* interstitial H near the interface of HfO2 on Ge(001), 0.1 Å into the Ge from interface 2, the lower (001) face of Ge against HfO2, bonded to 1 O at charge +1, bonded to 1 O at charge -1: HSE06 (remark: one site in one model; one charge is only metastable; includes a wider rearrangement of the stack; the H stays a proton, with its electrons on the stack's own atoms; its depth differs with its charge; this method missed its lab check) +1/0 CTL with respect to the VBM of Ge 2.30 eV, thermodynamic transition level (+1/0), energy below the conduction band minimum of Ge -1.64 eV, ε(+1/0) − E_VBM, a-HfO2 4.09 eV, E_C − E_t (+1/0, a-HfO2) 1.46 eV, +1/-1 CTL with respect to the VBM of Ge 1.35 eV, thermodynamic transition level (+1/-1), energy below the conduction band minimum of Ge -0.68 eV
* interstitial H near the interface of pseudomorphic Ge on Si(001), d = 5.8 Å into Ge from interface 1, 2-fold Ge coordination for q = +1, 1-fold for q = -1: r²SCAN (remark: one site in one model; one charge is only metastable; the same calculation in HSE06 missed its lab check) +1/-1 CTL with respect to the VBM of Ge -0.18 eV
* an O vacancy near the interface of Al2O3 on Ge(001), 6.0 Å into the amorphous Al2O3 from interface 2, the lower (001) face of Ge against Al2O3, at a site bonded to 3 Al: TASK (remark: one site in one model; one charge is only metastable; not converged with the cell's size; the same calculation in HSE06 missed its lab check) +1/0 CTL with respect to the VBM of Ge 1.31 eV
* regular Ge-Ge bond with added F near the interface of nitrided GeO2 on Ge(001), distance from interface 2 into the Ge: 1.1 Å: TASK (remark: one site in one model; one charge is only metastable; the passivant doesn't stay bonded at the defect; the same calculation in HSE06 missed its lab check) 0/-1 CTL with respect to the VBM of Ge -0.41 eV